When a surface Al atom (bonded to 3 N, and to N of the adsorbate; level with the adsorbate-free surface's top heavy atom; one of 2 alike) beside reacted SiH(NMe2)3 (split into C4H13N2Si (on Al and N) and C2H6N (on Al)) on clean AlN(10-10) surface (at a coverage of 1.08/nm²) is calculated with r2SCAN+rVV10 (remark: other products may be lower), the d_min(Al–N) is 1.79 Å, the largest bonded Al–N distance is 1.89 Å and the surface–adsorbate Al–N bond length is 1.99 Å.